Measurements on HfN (Fm-3m) find a Young's modulus of 420 GPa (ceramic, 298 K, 5% porosity). Measurements on HfN (cubic, Fm-3m) find a shear modulus of 202 GPa. According to MACE-MPA-0 (machine-learned potential), HfN in P63/mmc has a Hill-averaged shear modulus GH of 147.3 GPa, a polycrystalline Young's modulus (Hill) of 374.0 GPa, a C11 of 478.3 GPa, a C12 of 166.5 GPa, a C13 of 153.8 GPa and a C33 of 534.2 GPa.